Crystal, Symmetry, System, experiment, Theory, Remark, Result
magnesium oxide (MgO), Fm-3m, biaxially strained by -1.5% in the (111) plane, "unstrained MgO (fcc, Fm-3m): refractive index = 1.736 (at 589 nm); unstrained MgO (rocksalt, Fm-3m): electronic permittivity = 2.94", LDA, -, lowest optical phonon at the zone centre (negative if imaginary) 430.7 cm⁻¹; mean electronic relative permittivity 3.165; long-wavelength refractive index (mean over directions) 1.779; birefringence (extraordinary less ordinary index) 0.009
VBiSr2O6, P4/mmm, -, -, r2SCAN+rVV10, not the ground state, magnetic moment 0.10 μB per atom
SnZrSe4, P-4m2, 3 GPa, -, PBE, -, change in volume -4.855 %
GaAlO3, R-3c, on the lattice of InAlO3, -, PBEsol, -, hole mass (harmonic mean over directions) 0.623 m_e
Sc2YN3, C2/m, biaxially strained by +1% in the (001) plane, -, PBE, -, longest distance from Y to its first shell of neighbours 2.394 Å; strain normal to the (001) plane -0.444 %
Ru2RhCo, Pmm2, +2% biaxial strain in the (001) plane, -, PBEsol, -, longest distance from Co to its first shell of neighbours 2.719 Å; strain normal to the (001) plane -1.317 %
anti-Ruddlesden-Popper Sr4Sb2O, I4/mmm, -, -, PBE, -, lattice constant a 5.006 Å; lattice constant c 17.40 Å; density 4.647 g/cm³; mean distance to the nearest neighbour 2.872 Å
ordered Mg0.5Zn0.5O, P3m1, "P3m1 chemical order, 17% hetero-pairs", -, HSE06, doubtful: it includes the strain energy of another functional's geometry, energy relative to the P3m1 order with 33% unlike pairs 2.067 meV/atom
ordered WGe0.5Si0.5O4, C2/m, -, -, PBEsol, -, density of states within about 0.4 eV of the Fermi level 0.310 states/eV per atom
sodium bismuth sulfide (NaBiS2), Fdd2, -, -, PBEsol, doubtful: it includes the strain energy of another functional's geometry, energy relative to the P4/mmm structure -66.64 meV/atom
PtSbS3, C2/m, -, -, rev-vdW-DF2, -, density 6.529 g/cm³; mean distance to the nearest neighbour 2.493 Å; lattice constant a 6.188 Å; lattice constant b 3.554 Å; lattice constant c 19.29 Å; β of the conventional cell 97.80 °
ScInB2S6, R-3, -, -, PBEsol, -, electron effective mass 0.78 electron masses
YCeNa2Se4, C2/m, -, -, HSE06, -, theoretical band gap 2.73 eV
ordered KTa0.5Nb0.5O3, P4mm, biaxially strained by +1% in the (001) plane, -, vdW-DF-C09, -, "energy relative to the unstrained cell 3.358 meV/atom; mean in-plane stress, positive in tension 4.243 GPa"
ordered PbSe0.25Te0.75, R-3m, -, -, PBEsol, -, theoretical smallest direct gap 0.557 eV
WTi, Cmmm, -, -, PBEsol, without LO-TO splitting, highest zone-center phonon 241 cm⁻¹